Crystal & Symmetry & Case & Theory & Remark & Result \\
\hline
dissociation of adsorbed CH₃CH₂OH into adsorbed CH₂CH₂OH and H on C₂H₅-precovered Ru(0001) (4.9 C₂H₅ per nm²) & - & 1.02 nm² of surface per periodic cell & harmonic transition-state theory on rev-vdW-DF2 & this method missed its lab check on clean surfaces' barriers; the layer has a lower arrangement that the search missed; the search may have missed a lower arrangement of the layer & lg(k_fwd/s⁻¹) at 200 °C 3.1; lg(k_fwd/s⁻¹) at 300 °C 4.7; lg(k_fwd/s⁻¹) at 400 °C 5.8; 300 °C reverse rate constant per site at unit coverages, log10(k/s⁻¹) 6.4; log10 of the probability of reaction per impinging gas molecule at 300 °C, provided the layer does not block it -7.4 \\
hydroxylated monoclinic HfO2(-111), with 2.3 terminal OH and 2.3 bridging OH per nm² & - & band of the antisymmetric Si-C stretch of CH3 bonded to Si (mixed with the rock of CH3 bonded to Si; 2 modes per cell) at the reacting site after the step O-H* + SiMe3Cl → O-SiMe3* + HCl, 1.3 nm² cell & r2SCAN+rVV10 & the product may have lower forms & mean length of the bonds involved in the stretch 1.870 Å; longitudinal interatomic force constant (Cartesian IFC) of the bond 14.6 eV/Å²; fraction of the band's vibrational character from the assigned motion 52 % \\
a-In–Ga–Zn–O with cation ratio In:Ga:Zn = 2:1:3 & - & O atom (bonded to 1 In and 2 Ga; 3.36 Å from the defect) at an O vacancy holding two H (charge +2; as one H on metal and a hydroxyl; the missing O was bonded to 3 In and 1 Zn; nearest metals In at 2.1 Å, In at 2.1 Å, Zn at 2.5 Å, In at 2.6 Å and Zn at 3.2 Å) & LAK on r2SCAN geometries & such values missed their lab check; a learned potential made the glass & oxygen-17 quadrupolar coupling C_Q 4.36 MHz \\
hydroxylated α-cristobalite SiO₂(101) (single silanols, 4.9 OH/nm²) & - & band of the torsion of OH bonded to Si (one mode per cell) at the reacting site before the step O-HfCl3* + MeOH → O-HfCl2(OMe)* + HCl (earlier: HfCl4 binds at O-H and loses Cl as HCl), cell covering 1.6 square nanometres & rev-vdW-DF2 & such values missed their lab check in r2SCAN+rVV10 & harm. freq. 501 1/cm \\
amorphous In-Zn oxide (In:Zn = 5:1) & - & In atom (bonded to 6 O; 3.58 Å from the defect) at an O vacancy (charge +2; the missing O was bonded to 4 In; nearest metals In at 1.8 Å, In at 2.4 Å, In at 2.9 Å, In at 3.0 Å and Zn at 3.2 Å) & DFT (r2SCAN) & not checked against measurements; a learned potential made the glass; without the cell's charged background, about 0.2 eV higher per unit of positive charge; with the core hole its sign may differ & ΔEB(In 1s, initial state) with respect to the pristine-film In average 0.06 eV; initial-state In 1s core-level binding energy shift relative to the same atom in the defect-free structure -0.15 eV \\
4H-SiC & - & S-B pair (S_C–B_C), 4H polytype, charge 0, spin 1/2, on the hexagonal site of C and the quasi-cubic site of C, about C1 symmetry, nucleus: Si with 3 C at 1.84 Å and 1 S at 2.28 Å, with the most spin & hybrid DFT (HSE06) & probably depends on the cell's size & atomic spin population (Voronoi partitioning) 0.220 electrons; local s-channel spin population (PAW-sphere projection) 0.007 electrons; net p-electron spin within the atom's projector augmented-wave sphere 0.079 electrons; d-orbital spin population in the atom's PAW sphere 0.017 electrons \\
reaction Ti(N(CH3)2)3(Cp)* → Ti(cyclo[CCHCHCHCH])(N(CH3)2)3* + H* on Si/Ti-terminated C54-TiSi2(131) (axes a < b < c) & - & - & harmonic transition-state theory on RPBE//rev-vdW-DF2 & an adsorbate's ring lies on the surface, and has nearly left its metal; the barrier may be too low, as DFT didn't follow the whole path; the reactant is unbound in this method, so this means little & lg(k_fwd/s⁻¹) at 200 °C 11.4; lg(k_fwd/s⁻¹) at 300 °C 11.5; lg(k_fwd/s⁻¹) at 400 °C 11.7 \\
short-circuited NiAl(001)/Ga₀.₆₇Sc₀.₃₃N(0001)/NiAl(001) capacitor with a wurtzite film and Al-terminated electrodes & - & 8 cation planes, zigzag-chain ordered alloy of the minority cation, CsCl-type NiAl clamped to the film's in-plane lattice parameter, abrupt single-domain supercell, planes numbered from the interface facing the tail of P & r2SCAN+rVV10 & not checked against measurements & mean QTAIM charge of the cations in cation plane 7 1.69 e; mean QTAIM charge of the cations in cation plane 8 1.21 e \\
(111) face of silicon with one OH grafted onto each outermost silicon atom & - & band of the torsion of OH bonded to Si (2 modes per cell) at the reacting site after the step O-H* + HfCl4 → O-HfCl3* + HCl, cell covering 1.2 square nanometres & rev-vdW-DF2 & not checked against measurements; an idealized termination; the product may have lower forms & infrared intensity I⊥ (per cell, field perpendicular to the surface plane) 0.1 km/mol \\
amorphous In-Zn oxide (In:Zn = 1:2) & - & O atom (neighbours Zn at 1.97 Å (which has 4 O), Zn at 1.99 Å (4 O), Zn at 2.09 Å (4 O), In at 2.16 Å (5 O)), defect-free, quenched sample 4, 1 eV broadening, energy scale calibrated to ZnO's measured peak & LAK with a full core hole on r2SCAN geometries & such values missed their lab check; a learned potential made the glass & oxygen K-edge XAS onset (0.25 Mb cross-section threshold) 531.50 eV; center of gravity of the O K-edge absorption from 528 to 548 eV 538.34 eV; O K-edge NEXAFS peak position (1st of 2) 535.2 eV; hν at the 2nd of 2 O K-edge absorption maxima 537.8 eV \\
RuSi(110) (CsCl prototype, Ru/Si termination) with Rh on one Si site 2.1 Å deep & - & - & r2SCAN+rVV10 on rescaled rev-vdW-DF2 geometries & the same calculation in rev-vdW-DF2 missed its lab check on pure metals & substitution energy of Rh for Si relative to bulk Rh and bulk Si 2.12 eV; impurity segregation energy, E(this site) − E(same site type 4.2 Å deep) -0.20 eV \\
(001)-oriented anatase TiO₂ after surface hydroxylation (4.7 × 10¹⁴ terminal OH groups/cm²) & - & C atom (in C6H16N, which has no bond to the surface; bonded to 3 H and C; one of 3 alike) of reacted NEt3 (turned into C6H16N (with H from the slab, with no bond to the surface)), at a coverage of 0.78/nm² & PBEsol ΔSCF on r2SCAN+rVV10 geometries & not checked against measurements; the real surface's full reconstruction is left out; other products may be lower & core-level C 1s binding-energy shift (relative to C bonded to 3 H and C in gaseous NEt3) 0.80 eV \\
reaction H2* → 2 H* on Al-terminated θ-CuAl2(001) precovered with 21.9 H per nm² & - & 1.46 nm² of surface per periodic cell & r2SCAN+rVV10//rev-vdW-DF2 & the same calculation in rev-vdW-DF2 missed its lab check on clean surfaces' barriers; the surface itself rearranges; the layer rearranges into a higher form than its reference, and a lower one may exist & ETS − E(separately adsorbed products) 0.83 eV; energy of the activated complex relative to the reactant in the gas phase 1.08 eV; ΔETS relative to the clean surface (gas-phase reference for both) 0.57 eV \\
hydroxyl-terminated α-Al₂O₃(0001) at a bridging OH coverage of 15.3 nm⁻² & - & C atom (in C4H13AlNO; bonded to 3 H and N; one of 2 alike) of the adsorbed product of the step O-AlH2(NEtMe2)* + H2O → O-AlH(OH)(NEtMe2)* + H2 (earlier: AlH3(NEtMe2) binds at O-H and loses H as H2), at a coverage of 0.73/nm² & PBEsol ΔSCF on r2SCAN+rVV10 geometries & its lab check passed, but had no case like this; the product may have lower forms & C 1s BE (vs. E_vac of the adsorbate-free surface, one-point calibration to experiment) 289.76 eV \\
cubic Sc₂O₃ & Ia-3, cubic & P-on-O substitution & DFT (r2SCAN) & - & P–O nearest-neighbour bond length for charge +7 1.52 Å; distance of the P atom from the lattice site, charge +7 2.19 Å \\
pristine In₀.₅Ga₀.₅As(110) & - & Ga atom (in C2H6Ga; bonded to 2 C, and to As of the surface) of reacted GaMe3 (split into C2H6Ga (on As) and CH3 (on Ga)), at a coverage of 0.69/nm² & PBEsol ΔSCF on r2SCAN+rVV10 geometries & its lab check passed, but had no case like this; the alloy is an ordered stand-in; its calibration, in a metal, may not carry over; other products may be lower & Ga 2p3/2 BE (vs. E_vac of the adsorbate-free surface, one-point calibration to experiment) 1122.06 eV \\